the first transition state in the aqueous cleavage of the Ga-As bond of Ga(OH)2(H2O)-AsH2 (a cluster model of GaAs) by HF, 3 further explicit waters, etchant at 1 mol/L, a path on which the metal first binds the new group; at this point: Ga-F forms by ωB97M-V/SMD//B3LYP-D4 -> Wiberg index of the scissile Ga–As bond to the leaving group 0.99, intrinsic atomic orbital partial charge on the central gallium atom 1.06 e, leaving-arsenic IAO charge -0.10 e, Wiberg bond index of the forming Ga–F bond 0.20
an extra Mo atom in amorphous SiBCN with 8% H, charge +2, Fermi level at mid-gap, mean over cells' lowest sites by PBEsol on r²SCAN geometries (remark: not checked against measurements; the glass is a bond-switching model; charge or spin leaves the guest in some cells; the guest binds to a flaw of the glass in some cells; the glass settled further in some cells; this method may prefer other sites) -> solution energy relative to bulk Mo 2.40 eV, E$_{sol}$ vs. isolated Mo atom -4.72 eV
SiO2 on Si0.75Ge0.25(001) strained to Si, Si atom (bonded to 3 O at 1.58 to 1.63 Å and 1 F at 1.59 Å; bonded to the added F; 4.4 Å into the amorphous SiO2 from the interface) at an O vacancy with added F (charge -1; 3.8 Å into the amorphous SiO2 from the interface) in a stack by r²SCAN ΔSCF on HSE06 geometries (remark: atoms' shifts narrowly missed their lab check; one small model of the interface; the alloy is an ordered stand-in; the frozen core made Si's shifts 12% too large in test molecules; includes this model's interface dipole) -> Si 2p binding energy shift referenced to the average in the interior of defect-free Si$_{0.75}$Ge$_{0.25}$ 3.99 eV
Ta$_{2}$PdSe$_{6}$ (C2/m), r2SCAN structure, axes b < c < a by PBEsol + Boltzmann transport with a constant mean free path (remark: not checked against measurements; without dispersion, so weakly bound layers or chains may lie too far apart) -> transverse ordinary magnetoresistance Δρ/ρ$_{0}$ (three-axis mean, B × mean free path = 100 T·nm) 1.9 %, transverse ordinary magnetoresistance Δρ/ρ$_{0}$ (three-axis mean, B × mean free path = 1000 T·nm) 56 %, relative resistivity change from orbital motion in a longitudinal magnetic field, averaged over three axes at Bℓ = 100 T nm 2.3 %, relative resistivity change from orbital motion in a longitudinal magnetic field, averaged over three axes at Bℓ = 1000 T nm 64 %
the gas-phase abstraction Zn(CH3)2 + CH3 → Zn(CH2)(CH3) + CH4 by ωB97M-V//ωB97X-D3(BJ) -> H(products) − H(reactants) at 298 K -19.5 kJ mol⁻¹, free enthalpy of reaction Δ$_{r}$G at 100 °C and 1 bar -18.9 kJ mol⁻¹, free enthalpy of reaction Δ$_{r}$G at 200 °C and 1 bar -18.6 kJ mol⁻¹, free enthalpy of reaction Δ$_{r}$G at 300 °C and 1 bar -18.2 kJ mol⁻¹, free enthalpy of reaction Δ$_{r}$G at 400 °C and 1 bar -17.7 kJ mol⁻¹
lone copper adatom at an A step on Cu(111) whose edge has ruthenium in every second site by transition-state theory on RPBE with PBEsol's prefactor (remark: the same calculation in r2SCAN+rVV10 missed its lab check on barriers; the added element's arrangement is assumed) -> rate constant k(25 °C) per path for hops along the step's lower edge 1e+06 s⁻¹, rate constant k(100 °C) per path for hops along the step's lower edge 2.2e+07 s⁻¹, rate constant k(250 °C) per path for hops along the step's lower edge 7.1e+08 s⁻¹, rate constant k(400 °C) per path for hops along the step's lower edge 4.9e+09 s⁻¹
adsorbed CO on the hydroxylated (001) surface of monoclinic HfO$_{2}$, with 7.6 bridging OH groups per nm², coverage 0.95 per nm², intact by RPBE-D3//r²SCAN+rVV10 (remark: not checked against measurements) -> ΔE$_{ads}$ (negative means binding) -0.24 eV
rutile-type TiO$_{2}$ with 1 substitutional Mg on the Ti sublattice and 1 vacancy on the O sublattice per 16-formula-unit cell, lowest arrangement found, stress-free, space group Cm, the ideal rutile cell's axes a ≤ b by DFT-PBEsol (remark: the same calculation in r2SCAN+rVV10 missed its lab check; the cell is polar, so this may be a frozen ferroelectric's response; undoped rutile TiO2 comes out much too soft) -> polar soft-mode frequency ω$_{SM}$ along a 55 cm-1, frequency of the soft mode polarized along b 55 cm-1, soft-mode frequency along the c axis 109 cm-1, fraction of the a-axis ionic permittivity due to the soft mode 0.45, proportion of the ionic dielectric response along b arising from the soft phonon 0.45, ratio of the soft-mode dielectric strength to the ionic permittivity along c 0.47
a free-standing (100) film of 6 cation layers cut from β (C2/m) Ga2O3, indexed on a 12.2 × 3.0 × 5.8 Å cell, 2×1 cell, with 1 H2O taken up on each face per 35 Å² cell by r²SCAN+rVV10 (remark: not checked against measurements) -> out-of-plane distance between metal-ion layers 1 and 2, numbered from each free surface and averaged over the two 2.971 Å, out-of-plane distance between metal-ion layers 2 and 3, numbered from each free surface and averaged over the two 2.952 Å, out-of-plane distance between metal-ion layers 3 and 4, numbered from each free surface and averaged over the two 2.971 Å
C (carbon) (P6$_{3}$/mmc), cleavage along the (10$\bar{1}$0) plane, graphitic structure, a cut that shares one atomic plane's atoms between the two sides by rev-vdW-DF2 on rescaled r²SCAN+rVV10 geometries (remark: not checked against measurements; this cut was chosen for its relaxed work, and a flat one may break fewer bonds) -> rigid decohesion energy (sum over both surfaces, no relaxation) 12.41 J m⁻², peak traction for rigid separation, estimated at the r2SCAN+rVV10 peak opening 106.5 GPa
CaNi$_{2}$Zn$_{3}$ (P6/mmm), r2SCAN structure by LAK -> ρ₀λ product along a (constant mean free path approximation) 19.0 ×10⁻¹⁶ Ω m², ρ₀λ product along c (constant mean free path approximation) 8.37 ×10⁻¹⁶ Ω m², resistivity times electron mean free path (same λ for all states, from the directional mean of the conductivity) 13.4 ×10⁻¹⁶ Ω m²
AlN (aluminum nitride), O dopant on a N site (ON), charge 0, spin 1/2, about Cs symmetry, nucleus: Al with 4 N at 1.87 to 1.91 Å, 3.11 Å from the atom with the most spin, mean of 2 alike by DFT-HSE06 (remark: this charge is never the stable one; the isotropic part lacks core polarization) -> aluminum-27 A-tensor principal value closest to zero 28.3 MHz, principal ²⁷Al hyperfine coupling of second-largest magnitude 28.6 MHz, principal ²⁷Al hyperfine coupling of largest magnitude 32.4 MHz
clean cubic TaN(100) in a distorted geometry, O atom (bonded to H and C, and to Ta of the surface) of intact adsorbed acetic acid, coverage 0.65 per nm² by r²SCAN ΔSCF on r²SCAN+rVV10 geometries (remark: its lab check passed, but had no case like this; the thin slab distorts; the surface is metastable, as it has a lower form; the slab is probably too thin, so it may be 0.4 eV off; at best metastable, as a reacted form is lower) -> O 1s core-level binding energy relative to E$_{F}$ (calibrated against one experimental peak) 533.66 eV
a free-standing (100) film of 6 cation layers cut from antipolar orthorhombic (Pbca) Hf0.5Zr0.5O2, indexed on a 10.0 × 5.2 × 5.1 Å cell, Hf and Zr in alternate planes, with 1 H2O taken up on each face per 27 Å² cell by r²SCAN+rVV10 (remark: not checked against measurements) -> mean bond distance from surface O to its 2 nearest-neighbor cations 1.98 Å, average q$_{Bader}$ of surface O bound to 2 cations -1.23 e, mean bond distance from surface O to its 4 nearest-neighbor cations 2.20 Å, average q$_{Bader}$ of surface O bound to 4 cations -1.36 e, average bond length d$_{avg}$ between surface OH and its 1 coordinating cation 2.04 Å, average Bader charge per surface OH with 1 cation neighbor -0.67 e
dissociative electron capture by InO to give In + O⁻ in the gas phase by B2GP-PLYP-D3(BJ)//ωB97X-D3(BJ) (remark: not checked against measurements) -> 0 K thermochemical threshold energy 1.91 eV
gas-phase reaction HfEt(OMe)3 → HfH(OMe)3 + C2H4 by r²SCAN-D4//PBE0-D3(BJ) (remark: not checked against measurements) -> molar enthalpy of reaction, Δ_rH_m, at 298 K 124.2 kJ mol⁻¹
the gas-phase ion-pair formation e⁻ + LaH(vinyl)2 → La(vinyl)2⁺ + H⁻ + e⁻ by B2GP-PLYP-D3(BJ)//ωB97X-D3(BJ) (remark: not checked against measurements) -> 0 K thermochemical threshold energy 7.15 eV
NiAl (nickel monoaluminide) (Pm$\bar{3}$m), Pt dopant on a Ni site (PtNi), rich limits set by the pure elements or spontaneous vacancies, ignoring other compounds by RPBE on r²SCAN geometries (remark: not checked against measurements) -> solution energy of Pt under Ni-rich conditions, relative to bulk Pt -0.53 eV, solution energy of Pt under Al-rich conditions, relative to bulk Pt -1.57 eV
amorphous In-Ga-Zn oxide (In:Ga:Zn = 1:1:4), O atom (neighbours Ga at 1.92 Å (which has 4 O), Ga at 1.98 Å (4 O), Zn at 2.06 Å (4 O), Zn at 2.09 Å (4 O); 1.46 Å from the defect) at an O vacancy (charge +2; the missing O was bonded to 1 In, 1 Ga and 2 Zn; nearest metals Zn at 1.7 Å, Zn at 2.1 Å, Ga at 2.3 Å, In at 2.7 Å and Zn at 3.1 Å) by DFT-r2SCAN (remark: not checked against measurements; a learned potential made the glass; without the cell's charged background, about 0.2 eV higher per unit of positive charge; with the core hole its sign may differ) -> ΔE$_{B}$(O 1s, initial state) with respect to the pristine-film O average 1.26 eV, initial-state O 1s core-level binding energy shift relative to the same atom in the defect-free structure 1.30 eV
gaseous RhS2, name: rhodium disulfide by PBE0-D3(BJ)//ωB97X-D3(BJ) (remark: not checked against measurements; a ground state's spin is unsure; a species has a lower, rearranged form; lacks the spin-orbit correction) -> vertical IP 8.96 eV, adiabatic EA 2.73 eV
carbon dangling bond (C on a top-layer Si site, with three C neighbors) near the interface between SiO$_{2}$ and the polar faces of 4H-SiC (model 4), 0.9 Å into the 4H-SiC from interface 1, the Si face, (0001), of 4H-SiC against SiO2, total charge 0, reaction: C-H + H′2 → C-H′ + HH′ by HISS (remark: one path at one site in one model; the same calculation in HSE06 missed its lab check) -> forward energy barrier 4.60 eV, E$_{a}$,rev 4.61 eV, E$_{FS}$ − E$_{IS}$ 0.00 eV
the gas-phase reaction B(OiPr)3 + H2O → B(OH)(OiPr)2 + iPrOH by transition-state theory on ωB97M-V//PBE0-D3(BJ) (remark: not checked against measurements; the barrier from the reactants' complex may be much higher) -> decadic logarithm of the rate per molecule (s⁻¹) at T = 200 °C with 100 Pa of the co-reactant -7.9, decadic logarithm of the rate per molecule (s⁻¹) at T = 300 °C with 100 Pa of the co-reactant -6.1, decadic logarithm of the rate per molecule (s⁻¹) at T = 400 °C with 100 Pa of the co-reactant -4.8
reaction Ti(N(CH3)2)2(NH)* → Ti(HN(CH3)2)(N(CH3)2)N* on N/Ti-terminated TiN(100) by RPBE//rev-vdW-DF2 (remark: this method puts whole depositions too far uphill) -> ΔE$_{r}$ (each adsorbed species calculated separately) 0.68 eV
YNiAl$_{4}$ (Cmcm), r2SCAN structure, axes a < c < b by LAK + Boltzmann transport with a constant mean free path (remark: the same calculation in r2SCAN missed its lab check; so anisotropic that a polycrystal's value can lie far from the mean) -> apparent Hall density at T = 295 K based on the magnitude of the average R$_{H}$ 4.14 ×10²² cm⁻³, 295 K Hall mobility per nm of MFP 0.910 cm²/(V s)
amorphous In-Zn oxide (In:Zn = 2:1), H atom (of a hydroxyl; nearest O at 0.967 and 2.45 Å; its O has In at 2.21 Å (which has 6 O), In at 2.28 Å (6 O)) at an O vacancy holding two H (charge +2; as one H on metal and a hydroxyl; the missing O was bonded to 2 In and 2 Zn; nearest metals In at 2.0 Å, Zn at 2.1 Å, In at 2.7 Å, Zn at 3.3 Å and Zn at 3.4 Å) by DFT-r2SCAN (remark: such values missed their lab check, which had only other elements; a learned potential made the glass) -> ²H quadrupole coupling constant C_Q 0.304 MHz, asymmetry η$_{Q}$ of the quadrupole coupling tensor 0.01
the transition state of the gas-phase reaction Hf(N(CH3)2)3Cp + cyclo[NHSiH2NHSiH2] → Hf(cyclo[NSiH2NHSiH2])(N(CH3)2)3 + CpH, singlet path; second reactant: a molecular model of a silazane ring of two Si; surface modeled: silicon nitride by ωB97X-D3(BJ) -> imaginary-mode wavenumber (magnitude) 1289 cm-1, Hirshfeld charge of the first reactant fragment 0.02 e
N solute diffusion along the fcc-Rh Σ7 (321)/[$\bar{1}$11] symmetric tilt GB by DFT-PBEsol (remark: the same calculation in r2SCAN missed its lab check) -> substitutional nitrogen energy relative to the most stable nitrogen state there 0.70 eV, energy penalty for interstitial occupancy by N relative to its most stable state there 0.00 eV
bare amorphous InGaZnO4, F atom (bonded to Zn and In of the surface) of reacted NF3 (split into NO (with O from the slab, on O), F (on In and Zn) and 2 × F (on Ga)), coverage 0.86 per nm² by r²SCAN+rVV10 (remark: one small patch, and a learned potential made the glass; other products may be lower) -> adsorbate–surface F–Zn bond length 2.03 Å, adsorbate–surface F–In bond length 2.07 Å, height relative to the topmost heavy atom of the surface before adsorption 0.0 Å
Si(111) with top-site H termination (one H per top Si atom) and 5.2 Cl per nm² substituted for H, reaction H(surface) + 1/2 Cl2(g) → Cl(surface) + 1/2 H2(g), 1.15 nm² cell by HSE06//r²SCAN+rVV10 (remark: r2SCAN+rVV10 missed its lab check on metals) -> integral reaction energy at this coverage, averaged from zero coverage -1.59 eV
antipolar orthorhombic (Pbca) HfO2 with Ca on 6.25% of the cation sites and compensating vacancies on 3.12% of the O sites, stress-free, one quasi-random Hf30Ca2O62 cell by DFT-r2SCAN (remark: not checked against measurements) -> shortest axis of the pseudocubic unit cell 5.007 Å, b$_{pc}$ (a$_{pc}$ ≤ b$_{pc}$ ≤ c$_{pc}$) 5.102 Å, maximum pseudocubic lattice parameter 5.247 Å
antipolar orthorhombic (Pbca) Hf0.5Zr0.5O2 with Mg on 3.12% of the cation sites and compensating vacancies on 1.56% of the O sites, clamped to the polar phase's (001) plane at -1% biaxial strain, in its own lowest orientation, one quasi-random Zr16Hf15MgO63 cell by r²SCAN+rVV10 (remark: not checked against measurements) -> ΔE relative to the polar Pca2_1 film -18.5 meV per formula unit
electron ionization of gaseous Zr(SiH$_{3}$)Cl$_{3}$ with neutral loss of ZrCl$_{3}$ to leave SiH$_{3}$⁺ and 2 free electrons by r²SCAN-D4//ωB97X-D3(BJ) (remark: not checked against measurements) -> 0 K thermochemical threshold energy 10.57 eV